Q: What does PET-OMat-S (machine-learned potential) give for the (111) surface plane of yttrium indium nitride (Y6In2N) in Fm-3m (slab thickness = 5.5 Å)?
A: The surface energy is 0.86 J/m².

Task: estimate the r²SCAN+SOC result for Be17Hf2 intermetallic in R-3m.
Answer: density of states within about 0.4 eV of the Fermi level 0.149 states/eV per atom

Q: What does r²SCAN+SOC give for the (001) surface of LaAu4 in I4/mmm (7.2 Å film)?
A: The density of states within about 0.2 eV of the Fermi level is 0.410 states/eV per atom.

Task: estimate the DFT-r2SCAN result for TaMoSi2C4 in P3m1.
Answer: formation energy 0.02 eV per atom

Task: estimate the r²SCAN+rVV10 result for a substitutional Ga impurity at the Co site in MnCoPt6 intermetallic in P4/mmm (substitution level 1/4) (remark: not the ground state).
Answer: density of states within about 0.4 eV of the Fermi level 0.740 states/eV per atom, spin polarisation near the Fermi level -2.56 % and largest spin moment on one atom 4.171 μB

Q: What does DFT-HSE06 give for PtCu3 in I4/mmm?
A: The density of states within about 0.2 eV of the Fermi level is 0.212 states/eV per atom.

Measurements on bulk ZnPS3 (C2/m) find an optical gap of 3.4 eV.
Task: estimate the rVV10 result for an isolated sheet of ZnPS3 in R-3 (2-layer).
Answer: computed band gap 1.84 eV

Task: estimate the SOGGA result for a substitutional In impurity at the Mg site (3-fold site) in Ca3Mg7Zn4 intermetallic in C2/m (substitution level 1/21).
Answer: density of states within about 0.4 eV of the Fermi level 0.547 states/eV per atom